MgY2Ag, (110) film, ≈10 Å thick, Ag → Au substitution at the outermost Ag sites
functional: optB88-vdW
density of states N(E) averaged over approximately EF ± 0.2 eV: 1.044 states/eV per atom

WPd3, (100) film, ~9 Å slab cut parallel to {0001} of the hexagonal parent structure, with Pt occupying the outermost Pd sites
functional: GGA-PBEsol
density of states N(E) averaged over approximately EF ± 0.2 eV: 0.691 states/eV per atom

PtNi2Sn4 [R-3m, no. 166], (10-11) surface plane, film 10.7 angstroms in thickness
functional: GGA-PBEsol
density of states N(E) averaged over approximately EF ± 0.2 eV: 0.515 states/eV per atom

HfB2, (10-11) film, about 15 Å thick, with Ti for the outermost Hf
functional: N12
density of states N(E) averaged over approximately EF ± 0.2 eV: 0.200 states/eV per atom